Computed values

| Formula | Space group | System | Functional | Remark | Result |
|---|---|---|---|---|---|
| cubic ordered Hf0.75Zr0.25N | Pm-3m | - | PBE | - | density of electronic states g(E) within roughly 0.4 eV on either side of the Fermi level 0.291 states/eV per atom |
| monoclinic As4Ga3In3Sb2 (010) | Cm | 6.4 Å film | r2SCAN | - | electron affinity 4.47 eV |
| NbMn | R-3m | (10-10) surface, 4.3 Å film | PET-OMat-S (machine-learned potential) | - | γ_surf 1.84 J/m² |
| trigonal N2ScTi | P3m1 | - | MS2 | - | density of electronic states g(E) within roughly 0.4 eV on either side of the Fermi level 0.262 states/eV per atom |
| BaMn2P2 | - | (101) thin film, about 11 Å thick | PBE | - | theoretical band gap 0.00 eV |
| rhombohedral tantalum disulfide | R-3m | two-dimensional (2D) nanosheet, 2 layers | r2SCAN+rVV10 | - | density of electronic states g(E) within roughly 0.2 eV on either side of the Fermi level 0.461 states/eV per atom |
| monoclinic GeN4Si2 (010) | P21/m | 6.0 Å film | PBEsol | - | average nearest-neighbor distance 1.692 Å; z_max − z_min of the slab's atomic positions 4.950 Å; minimum distance between any two atoms 1.614 Å |
| tetragonal AgBiMo2O8 | I-4 | substitutional W impurity at the Mo site (site 1 of 2), 1 in 4 | HSE03 | - | theoretical maximum gap around the Fermi energy 3.078 eV; theoretical energy of the lowest unoccupied state relative to the highest occupied state 3.078 eV |
| trigonal NbS3SeW | P3m1 | neutral W-site vacancy, 24-atom cell, from the pure elements | LDA | doubtful: it includes the strain energy of another functional's geometry | formation energy 5.40 eV |
| triclinic AlGa5In2O12 | P1 | - | MACE-MPA-0+D3(BJ) (machine-learned potential) | - | polycrystalline transverse sound velocity 3.261 km/s; Debye temperature ΘD from the average sound velocity 482.3 K |
| hafnium oxide | - | (001) thin film, about 8 Å thick | PBEsol | - | electron affinity 2.99 eV |
| rhombohedral CSi4 (11-20) | R3m | 7.0 Å film | LDA | - | E_vac − EF 5.07 eV |
| triclinic silica | P1 | substitutional Ag impurity at the Si site (site 2 of 4), 1 in 8 | PBE | - | M_tot per cell 1 μ_B; maximum atom-resolved spin moment 0.150 μ_B |
| InAl4P3As2 | R3m | - | PBE | - | hole effective mass (harmonic mean over directions) 0.304 m_e; shear modulus (VRH average) 40.42 GPa; modulus of elasticity (Hill average) 102.0 GPa; single-crystal elastic constant C11 132.2 GPa; single-crystal elastic constant C12 44.31 GPa |
| monoclinic MoS2Te2W | Cm | - | LDA | doubtful: it includes the strain energy of another functional's geometry | formation energy per atom -0.58 eV/atom |
| In6PNAs2Sb2 | P1 | - | MACE-MPA-0 (machine-learned potential) | - | volume 28.0 A^3/atom |
| monoclinic Ge2Si (100) | C2/m | 6.0 Å film, hydrogen-capped | PBE | - | slab thickness between the outermost non-H nuclei 3.966 Å; smallest separation between two non-hydrogen atoms 2.412 Å |
| GaAl5As6 | Pmm2 | P substituting for As (site 1 of 4), 1 in 12 | LDA | doubtful: it includes the strain energy of another functional's geometry | substitution energy -0.22 eV |
| monoclinic ordered ZnS0.6Te0.4 (100) | C2 | 13.4 Å film | PBE | - | electron affinity 3.90 eV |
| Al2PAs | R3m | (11-20) surface, 5.9 Å film | PBEsol | - | VBM depth below vacuum 5.47 eV |
| rhombohedral AlAsInP (11-20) | R3m | 12.4 Å film | r2SCAN | - | VBM depth below vacuum 5.36 eV |
| InGa2SbAs2 | P3m1 | (11-20) surface, 10.7 Å film | AM05 | - | electron affinity 3.92 eV |
| hexagonal MoSe6Te2W3 | P-6m2 | neutral interstitial W, 36-atom cell, from the pure elements | LDA | doubtful: it includes the strain energy of another functional's geometry | formation energy 2.81 eV |
| rhombohedral BiSbTe3 | R3m | two-dimensional (2D) nanosheet, 1 layer | PBEsol+D3(BJ) | - | electron affinity 4.23 eV |